Calculated properties

silver replacing nickel at a Σ5 (310)[001] symmetrical tilt boundary in CsCl-structured NiAl, solute coverage 1.29 atoms/nm²; RPBE (remark: not checked against measurements); segregation energy from the same sort of site in bulk NiAl (negative if bound) at the most stable site -0.71 eV